[r2SCAN+rVV10] (2×1) Si(100) with one fluorine atom chemisorbed on each atom of the surface dimers, etch step (*Ge)2(*SiF)SiF + HF(g) → (*Ge)(*SiF)SiF2 + *GeH (HF breaking the Si-Ge back bond; Ge in place of two of the site's Si neighbours), 1.18 nm² slab model: Δμ_z per cell (TS − initial surface, z pointing out of the surface) = 0.08 e Å, q_Hirshfeld(reacting Ge, TS) = -0.07 e, q_Hirshfeld(reacting Si, TS) = 0.26 e, q_Hirshfeld(reacting F, TS) = -0.05 e, q_Hirshfeld(reacting H, TS) = 0.11 e, shift in the cell's outward dipole moment in the adsorbed-product state, referenced to the surface before the step = -0.03 e Å
[r2SCAN+rVV10] amorphous SiO2 with 4.1 OH per nm², etch step (*O)2Si(OH)2 + H2O(g) + NH3(g) → (*O)Si(OH)3 + *OH + NH3(g) (H2O breaking the Si-O back bond, with NH3 as the proton's relay; once the site has reacted with 1 H2O), at the Si that starts bonded to O at 1.61, O at 1.63, O at 1.63 and O at 1.63 Å, whose 1.63 Å bond breaks, 1.45 nm² cell (remark: one patch of a glass that a learned potential made; one site of one small amorphous model; the surface is metastable, as it has a lower form): Δμ per cell along the outward normal (final minus initial surface, any gaseous product removed) = 0.01 e Å
[r2SCAN+rVV10] Cl/NH-terminated β-Si3N4(0001) (6.0 Cl/nm², 6.0 NH/nm²), etch step (*N)2(*NH)SiCl + HCl(g) → (*N)2SiCl2···*NH2 (HCl adding across the Si-N back bond (to *NH)), 1.50 nm² slab model: Δμ_z per cell (TS − initial surface, z pointing out of the surface) = -0.46 e Å, shift in the cell's outward dipole moment in the adsorbed-product state, referenced to the surface before the step = -0.26 e Å